Simulation summary

revM11 run on NbRhGe (space group F-43m), [110] axis strained uniaxially by +0.5% finished: theoretical band gap = 5.8 eV
DFT-PBEsol run on CaEuPdPtGe6 (space group Amm2) finished: volume = 20 Å³/atom
HLE17 run on Tl2SCl6 (space group Immm) (remark: doubtful) finished: electron effective mass = 0.77 m_e
HSE03 run on V9Ti2Re (space group Cmmm) finished: theoretical band gap = 0.0 eV
DFT (r2SCAN) run on MgBeZnSe3 (space group P3m1), [1-100], [0001] shear strain component = +2.4% finished: mean distance to the nearest neighbour = 2.364 Å, shortest distance from Mg to its first shell of neighbours = 2.497 Å, longest distance from Mg to its first shell of neighbours = 2.561 Å
hybrid DFT (HSE06) run on Ga3BAs4 (space group P-4m2), on the lattice of Ga3BP4 finished: lowest optical phonon at the zone centre (negative if imaginary) = 50.34 cm⁻¹
MS2 run on AuPbAs (space group R3m) finished: formation energy = 0.3 eV/atom
hybrid DFT (HSE06) run on Mo4S7Te (space group R3m) (remark: doubtful: the run may have ended in a false, metastable or unconverged electronic or spin state) finished: formation energy = -0.6 eV/atom
PET-OMAD-S+D3(BJ) (machine-learned potential) run on InGaSSe (space group P3m1), (0001) plane strained biaxially by +1.5% finished: energy relative to the unstrained cell = 3.271 meV/atom, mean in-plane stress, positive in tension = 1.465 GPa
DFT-PBEsol run on TiAu5 (space group Cmmm), at 20 gigapascals finished: volume = 15 Å³/atom
DFT-PBEsol run on MgZnPb2As4 (space group I-4), +2.4% uniaxial strain along [100] finished: energy relative to the unstrained cell = 1.662 meV/atom, uniaxial stress, positive in tension = 0.844 GPa
hybrid DFT (HSE06) run on CaHg2 (space group C2/m) (remark: doubtful) finished: theoretical band gap = 0.0 eV
hybrid DFT (HSE06) run on Pt3Sn (space group P6_3/mmc), same cell size and shape as Ni3Sn finished: theoretical band gap = 0.0 eV
r2SCAN+rVV10 run on GeSc2STe3 (space group R3m), (0001) plane strained biaxially by +0.5% finished: lattice constant a = 3.954 Å, lattice constant c = 40.86 Å, density = 5.200 g/cm³, mean distance to the nearest neighbour = 2.765 Å, shortest distance from Sc to its first shell of neighbours = 2.727 Å, longest distance from Sc to its first shell of neighbours = 2.851 Å
DFT-PBEsol run on Ni2ScGe2 (space group I4/mmm) finished: resistivity times mean free path, ρλ (in the basal plane) = 11.43 10⁻¹⁶ Ω m², resistivity times mean free path, ρλ (along c) = 6.746 10⁻¹⁶ Ω m², Poisson's ratio (Hill average) = 0.354, longitudinal speed of sound in a polycrystal = 5.289 km/s, transverse speed of sound in a polycrystal = 2.514 km/s, elastic Debye temperature = 344.2 K
DFT-PBEsol run on Ag2HgPbS2Se2 (space group Fmm2) finished: density of states within about 0.2 eV of the Fermi level = 0.251 states/eV per atom, shear modulus (Hill average) = 12.04 GPa, Young's modulus (Hill average) = 33.66 GPa, Poisson's ratio (Hill average) = 0.398, longitudinal speed of sound in a polycrystal = 3.265 km/s, transverse speed of sound in a polycrystal = 1.343 km/s